First-principles data

r²SCAN+D3(BJ) predicts that Ti$_{2}$SnPtS$_{8}$ in P2/m has a shortest Sn–neighbor distance in the first coordination shell of 2.512 angstrom and a longest Sn–neighbour distance in the first coordination sphere of 2.567 angstrom.
DFT-PBEsol predicts that Pd$_{2}$Ni$_{2}$SnGe in C2/m has a shortest Sn–neighbor distance in the first coordination shell of 2.493 angstrom and a longest Sn–neighbour distance in the first coordination sphere of 2.699 angstrom.
DFT (r2SCAN) predicts that MoSn$_{3}$S$_{6}$Se$_{2}$ in C2/m has a shortest Sn–neighbor distance in the first coordination shell of 2.593 angstrom and a longest Sn–neighbour distance in the first coordination sphere of 2.706 angstrom.
DFT (r2SCAN) predicts that Ni3Sn4 in C2/m has a shortest Sn–neighbor distance in the first coordination shell of 2.534 angstrom and a longest Sn–neighbour distance in the first coordination sphere of 2.943 angstrom.
DFT (r2SCAN) gives SnHgCu2SSe3 in #8 a shortest Sn–neighbor distance in the first coordination shell of 2.469 angstrom and a longest Sn–neighbour distance in the first coordination sphere of 2.583 angstrom.
DFT (r2SCAN) predicts that Pb$_{3}$ZrTiSnO$_{9}$ in Cm has a shortest Sn–neighbor distance in the first coordination shell of 2.009 angstrom and a longest Sn–neighbour distance in the first coordination sphere of 2.110 angstrom.
DFT (r2SCAN) predicts that Pb4SnSe3Te2 in R3m (+0.75% biaxial strain in the (11-20) plane) (remark: doubtful: the cells may differ in a second way, such as a distortion that only some of them made, so their differences needn't come from the stated change) has a shortest Sn–neighbor distance in the first coordination shell of 2.835 angstrom, a longest Sn–neighbour distance in the first coordination sphere of 3.354 angstrom and an ε$_{⊥}$ (normal to the (11-20) plane) of -0.294 %.
DFT (r2SCAN) gives Sn$_{2}$SiGe$_{5}$C$_{2}$ in Cm a shortest Sn–neighbor distance in the first coordination shell of 2.253 angstrom and a longest Sn–neighbour distance in the first coordination sphere of 2.668 angstrom.